Within DD-r2SCAN, a defect pair of Al substituting for Ga and Li substituting for Ga (Al_Ga–Li_Ga) in hexagonal gallium mononitride (net spin moment: 2 μB for charge 0, 1 μB for charge -1) (remark: from an extrapolated curve; such values missed their lab check) is found to have a relaxation energy (charge 0, from the geometry of charge -1) of 0.58 eV and a Huang Rhys factor (charge 0, from the geometry of charge -1) of 14.
The etch step (*Ge)2(*GeH)GeBr + HF(g) → (*Ge)2GeBrF + *GeH2 (HF breaking the Ge-Ge dimer bond) on Ge(100)(2×1) with two H atoms per dimer (one on each Ge) (simulation cell of 1.28 nm²) was studied in rev-vdW-DF2//r2SCAN+rVV10 (remark: r2SCAN+rVV10 missed its lab check on barriers), where its activation barrier (from the adsorbed state) equals 1.40 eV, its transition-state energy (relative to the separated reactants) equals 1.07 eV and its reverse barrier equals 1.37 eV.
Within optB88-vdW//rev-vdW-DF2, the reaction Rh(MeCp)(chd)* → Rh(MeCp)* + chd* on Rh(211) precovered with 7.9 O per nm² (1.78 nm² cell, chd: 1,3-cyclohexadiene) (remark: the same calculation in rev-vdW-DF2 missed its lab check on clean surfaces' barriers; the layer rearranges into a higher form than its reference, and a lower one may exist; an adsorbate's ring lies on the surface, and has nearly left its metal; the barrier may be too high, as the path starts above the reactants' lowest state; the surface itself rearranges) is found to have an activation barrier from the adsorbed reactant of 0.78 eV.
Within HSE06-D3//r2SCAN+rVV10, RuO4 adsorbed on Si(100)-(2×1), with one NH2 and one H on each dimer, and every NH2 on the same side of the row (coverage 0.85 per nm², reacted: split into RuO (on Si) and 3 × O (on Si), 3 Ru-O bonds opened) (remark: not checked against measurements; other products may be lower) is found to have a reactive adsorption energy from the gas (negative if exothermic) of -9.17 eV.
Within r2SCAN, an O atom (bonded to 3 Ga; 2.90 Å from the defect) at interstitial H (charge -1; as a hydroxyl; nearest metals Ga at 2.5 Å, Ga at 2.5 Å, Ga at 2.7 Å, Ga at 3.2 Å and Ga at 3.2 Å) in amorphous Ga2O3 (remark: not checked against measurements; a learned potential made the glass; metals trap two of the electrons; without the cell's charged background, about 0.2 eV higher per unit of positive charge; with the core hole its sign may differ) is found to have an initial-state O 1s binding-energy shift (relative to its element's mean in the defect-free film) of 0.52 eV and an initial-state O 1s binding-energy shift (relative to the same atom without the defect) of -0.07 eV.
The band of the N-H stretch of weakly hydrogen-bonded NH bonded to two Si (one mode per cell) at the reacting site before the step N-HfCl3* + N2H4 → N-HfCl2(NHNH2)* + HCl (earlier: HfCl4 binds at N-H and loses Cl as HCl) on β-Si3N4(0001) with 6.0 NH2 and 6.0 NH per nm² (1.5 nm² cell) was studied in r2SCAN+rVV10 (remark: such values missed their lab check in r2SCAN+rVV10), where its harmonic wavenumber equals 3366 cm-1 and its harmonic wavenumber with D in place of H equals 2459 cm-1.
Within PBEsol on HSE06 geometries, a defect pair of Be substituting for Al and C substituting for N (Be_Al–C_N) in w-aluminium nitride (q = +1, S = 1/2, approximate Cs symmetry) (remark: this charge is never the stable one) is found to have a net spin on all the Al atoms of 0.19 electrons, a net spin on all the Be atoms of 0.00 electrons, a net spin on all the C atoms of 0.50 electrons and a net spin on all the N atoms of 0.31 electrons.
The band of the C-C stretch of CH3 bonded to C (mixed with the O-C stretch of CH bonded to two C and O; the lower in wavenumber of 2 such; one mode per cell) at the reacting site before the step O-AlMe(OiPr)* + H2O → O-Al(OH)(OiPr)* + CH4 (earlier: AlMe2(OiPr) monomer binds at O-H and loses Me as CH4) on amorphous InGaZnO4 with 6.9 OH per nm² (1.2 nm² cell) was studied in rev-vdW-DF2 (remark: one small patch, and a learned potential made the glass), where its mean length of the stretching bonds equals 1.521 Å.
An O atom (bonded to 1 Ga and 2 Zn; 3.50 Å from the defect) at an O vacancy (charge +2; the missing O was bonded to 1 Ga and 3 Zn; nearest metals Ga at 2.1 Å, Zn at 2.2 Å, Zn at 2.3 Å, Zn at 2.4 Å and Zn at 3.7 Å) in amorphous Ga-Zn oxide (Ga:Zn = 1:1) was studied in r2SCAN (remark: such values missed their lab check; a learned potential made the glass), where its quadrupole coupling C_Q of ¹⁷O equals 5.42 MHz and its field-gradient asymmetry η equals 0.61.
a Ge dangling bond (backed by three Si) with N in place of the Ge near the interface of SiO2 on relaxed Si0.75Ge0.25(001) (0.6 Å into the Si0.75Ge0.25 from interface 2) was studied in HSE06 (remark: one site in one model; shallow levels aren't counted), where its stable charge across the gap of Si0.75Ge0.25 equals 0.00 e.
HF2⁻-induced splitting of Si(OSiH3)(OH)2-OSiH3 (SiO2 model cluster) at its Si–O bond under aqueous conditions (2 added explicit waters, c(etchant) = 1 mol/L, along the associative path) was studied in PBE0-D3(BJ)/SMD//B3LYP-D4 (remark: this method missed its lab check), where its Gibbs energy of the reactant complex relative to the separated reactants (25 °C) equals 8.3 kJ/mol, its Gibbs energy of the first transition state relative to the separated reactants (Si-F forms, 25 °C) equals 51.9 kJ/mol, its Gibbs energy of the first intermediate relative to the separated reactants (adduct, 25 °C) equals 35.7 kJ/mol, its Gibbs energy of the second intermediate relative to the separated reactants (adduct, 25 °C) equals 40.2 kJ/mol, its Gibbs energy of the third transition state relative to the separated reactants (Si-O breaks, 25 °C) equals 43.7 kJ/mol and its Gibbs energy of the product complex relative to the separated reactants (25 °C) equals 10.3 kJ/mol.
Within r2SCAN ΔSCF on r2SCAN+rVV10 geometries, a C atom (in C6H5CoO; bonded to H, 2 C and Co, and to Ti of the surface) of the adsorbed product of the step CoCp(CO)2 → Co(C5H5)(CO)* + CO* on adsorbate-free Ti(0001) (surface coverage 0.84 nm⁻²) (remark: not checked against measurements; the product may have lower forms) is found to have a core-level C 1s binding-energy shift (relative to C bonded to H, 2 C and Co in gaseous CoCp(CO)2, after adding the adsorbate-free surface's work function) of -1.49 eV, an initial-state part of the C 1s shift (relative to C bonded to H, 2 C and Co in gaseous CoCp(CO)2, after adding the adsorbate-free surface's work function) of 0.89 eV and a final-state (screening) part of the C 1s shift (relative to C bonded to H, 2 C and Co in gaseous CoCp(CO)2, after adding the adsorbate-free surface's work function) of -2.38 eV.